{"formula": "InGaZnO4 (R3m) with Sb on 25% of the Zn sites (3.1×10²¹ cm⁻³)", "case": "crystal with Ga and Zn in separate layers, periodic array of neutral dopants, at the undoped r2SCAN lattice, site symmetry m, no spin-orbit coupling", "xc": "HSE06 on r²SCAN geometries", "remark": "not checked against measurements; the valence band edge is ill-defined", "mean energy of the Sb p level in the conduction band (above the valence band edge) [eV]": 6.35, "bottom of the Sb p level in the conduction band (above the valence band edge) [eV]": 6.13, "top of the Sb p level in the conduction band (above the valence band edge) [eV]": 6.59, "filling of the Sb p level in the conduction band [%]": 0.0, "share on Sb of the Sb p level in the conduction band [%]": 39}
{"formula": "InGaZnO4:Sb (R3m, 25% substitution on the Ga site, [Sb] = 3.1×10²¹ cm⁻³)", "case": "crystal with Ga and Zn in separate layers, periodic array of neutral dopants, at the undoped r2SCAN lattice, no spin-orbit coupling", "xc": "HSE06 on r²SCAN geometries", "remark": "not checked against measurements", "mean energy of the Sb p level in the conduction band (above the valence band edge) [eV]": 6.17, "bottom of the Sb p level in the conduction band (above the valence band edge) [eV]": 6.15, "top of the Sb p level in the conduction band (above the valence band edge) [eV]": 6.19, "filling of the Sb p level in the conduction band [%]": 0.0, "share on Sb of the Sb p level in the conduction band [%]": 48}
{"formula": "InGaZnO4:Sb (R3m, 11.1% substitution on the Ga site, [Sb] = 1.4×10²¹ cm⁻³)", "case": "crystal with Ga and Zn in separate layers, periodic array of neutral dopants, at the undoped r2SCAN lattice, no spin-orbit coupling", "xc": "r2SCAN", "remark": "not checked against measurements", "mean energy of the Sb p level in the conduction band (above the valence band edge) [eV]": 4.54, "bottom of the Sb p level in the conduction band (above the valence band edge) [eV]": 4.34, "top of the Sb p level in the conduction band (above the valence band edge) [eV]": 5.14, "filling of the Sb p level in the conduction band [%]": 0.0, "share on Sb of the Sb p level in the conduction band [%]": 34}
{"formula": "InGaZnO4 (R3m) with Sb on 11.1% of the In sites (1.4×10²¹ cm⁻³)", "case": "crystal with Ga and Zn in separate layers, periodic array of neutral dopants, at the undoped r2SCAN lattice, no spin-orbit coupling", "xc": "HSE06 on r²SCAN geometries", "remark": "not checked against measurements", "mean energy of the Sb p level in the conduction band (above the valence band edge) [eV]": 6.49, "bottom of the Sb p level in the conduction band (above the valence band edge) [eV]": 6.34, "top of the Sb p level in the conduction band (above the valence band edge) [eV]": 6.63, "filling of the Sb p level in the conduction band [%]": 0.0, "share on Sb of the Sb p level in the conduction band [%]": 41}
{"formula": "ZnO (P63mc) with Sb on 6.25% of the Zn sites (2.6×10²¹ cm⁻³)", "case": "periodic array of neutral dopants, at the undoped r2SCAN lattice, site symmetry 1, no spin-orbit coupling", "xc": "HSE06 on r²SCAN geometries", "remark": "not checked against measurements; another form is close in energy, and other methods may prefer it; its carriers are neither clearly free nor bound", "mean energy of the Sb p level in the conduction band (above the valence band edge) [eV]": 5.28, "bottom of the Sb p level in the conduction band (above the valence band edge) [eV]": 5.07, "top of the Sb p level in the conduction band (above the valence band edge) [eV]": 5.69, "filling of the Sb p level in the conduction band [%]": 0.0, "share on Sb of the Sb p level in the conduction band [%]": 37}